DFT results

| formula | symmetry | functional | CIE 1976 lightness | redness (a*) | CIELAB yellow-blue coordinate b* | chroma C* |
|---|---|---|---|---|---|---|
| Y2Pt3 | C2/m | r²SCAN | 76 | -1 | 1 | 2 |
| MnNb4S8 | P63/mmc | r²SCAN | 65 | 0.00 | -4 | 4 |
| Y4GaSe3 | Cmmm | r²SCAN | 64 | 3 | 5 | 6 |
| Sc4AgAl3 | Pmmm | r²SCAN | 79 | 0.00 | 3 | 3 |
| Mg4ZnGa2 | Cmcm | r²SCAN | 91 | -1 | 0.00 | 1 |
| MnPt5Ge | P4/mmm | r²SCAN | 82 | 1 | 0.00 | 1 |
| EuPt4Ag | F-43m | r²SCAN | 80 | 4 | 4 | 6 |
| DyAgPb | P63mc | r²SCAN | 79 | 0.00 | 5 | 5 |
| SrMg9Pd3 | C2/m | r²SCAN | 90 | -1 | 11 | 11 |
| Pd6Cu5P | Immm | r²SCAN | 81 | 1 | 7 | 7 |
| NiPd3Cu12 | P4/mmm | r²SCAN | 83 | 1 | 5 | 5 |
| SrMn2Si2 | I4/mmm | r²SCAN | 77 | -6 | 9 | 11 |
| TbIr2B2 | Fddd | r²SCAN | 67 | 0.00 | -5 | 5 |
| ScRhGa4 | Cmcm | r²SCAN | 82 | 0.00 | 3 | 3 |
| ZrTiGa6 | P4/mmm | r²SCAN | 78 | 0.00 | -3 | 3 |
| Y8Ge3Te5 | R-3m | r²SCAN+rVV10 | 65 | 2 | 4 | 5 |
| CaPt4Sb2 | P42/mnm | r²SCAN | 77 | -2 | 6 | 7 |
| Nb6SnTe | Pm-3 | r²SCAN | 81 | -2 | 2 | 3 |
| Nb2FeB2 | Immm | r²SCAN | 76 | 2 | 2 | 3 |
| CaZnGa | P63/mmc | r²SCAN | 84 | 0.00 | 14 | 14 |
| Y2AuS | Cmcm | r²SCAN | 77 | -1 | 23 | 23 |
| PdAuZn6 | C2/m | r²SCAN | 87 | 2 | 7 | 7 |
| Sr2HgBiP | P21/m | r²SCAN+rVV10 | 71 | 0.00 | 3 | 3 |
| Sr2PdZn6 | P-3m1 | r²SCAN | 89 | -2 | 6 | 7 |